Computed values

MgCd₄ZnO₆ (space group Pm) was studied in PBEsol0, where its Voigt–Reuss–Hill shear modulus equals 20.53 GPa, its VRH-averaged elastic modulus E equals 57.57 GPa, its highest zone-center phonon frequency of the computed cell equals 640.8 cm⁻¹, its mixing enthalpy with respect to P-4m2 Mg₅ZnO₆ and P-4m2 Cd₅ZnO₆ equals 6.853 meV atom⁻¹, its isotropic Poisson ratio (VRH) equals 0.402 and its longitudinal acoustic velocity (polycrystalline average) equals 4.995 km s⁻¹.
ScAuTe3 (space group Cmc21) was studied in rVV10, where its formation enthalpy equals -0.5 eV/atom.
Within vdW-DF3-opt1, Ca₃ZnN₂O (space group P4/mmm) is found to have an electron effective mass m* of 1.03 m₀.
ScHfMo₄ (space group F-43m) was studied in PET-MAD-S 1.6 (machine-learned potential), where its Voigt–Reuss–Hill shear modulus equals 63.83 GPa, its VRH-averaged elastic modulus E equals 167.3 GPa, its elastic modulus C11 equals 216.0 GPa, its elastic modulus C12 equals 112.5 GPa, its elastic modulus C44 equals 73.46 GPa and its isotropic Poisson ratio (VRH) equals 0.310.
Within DFT-LDA, ordered Ge₀.₉Si₀.₁ (space group I-4) is found to have a Debye temperature (elastic) of 387.1 K.
Within HISS, HfRuRhGa (space group F-43m) is found to have a V/N of 15 A^3/atom.
Cd₃ZnSe₃Te (space group Cm) (+1.5% axial strain along [100] at fixed cross-section) was studied in HSE06 hybrid DFT, where its computed Eg equals 1.3 eV.
Within PET-OMAD-S+D3(BJ) (machine-learned potential), ordered GaAs₀.₅Sb₀.₅ (space group P-4m2) is found to have a V/N of 25 A^3/atom.